Simulation summary

TiCoSi (space group P-62m), Ta substituting for Ti, 1 in 9
functional: PBEsol
average DOS within approximately ±0.4 eV of the Fermi level: 0.721 states/eV per atom

MgTe (space group Pmmn), (010) surface, 14.0 Å film
functional: HSE06
ionization potential: 6.26 eV